Computed values

With r2SCAN+SOC, we obtain for a V(Y)⁰ center (3-fold site) in Y5Ga2Sn (space group Fmmm, orthorhombic) (32-atom supercell, referenced to the pure elements) (remark: doubtful: it includes the strain energy of another functional's geometry) a defect formation energy of 2.21 eV.
Calculations on a neutral Sc vacancy (site 4 of 6) in Sc6InAlN8 (space group Cm) (32-atom cell, from the pure elements) with r2SCAN yield a defect formation energy of 9.80 eV.
Calculations on a V(Cu)⁰ center in CuTiZrS4 (space group Imma, orthorhombic) (28-atom supercell, referenced to the pure elements) with r2SCAN+D3(BJ)-ATM yield a defect formation energy of 0.31 eV.
With PBEsol, we obtain for a V(Ag)⁰ center in AgRhF4 (space group C2/c, monoclinic) (24-atom supercell, referenced to the pure elements) a defect formation energy of 0.17 eV.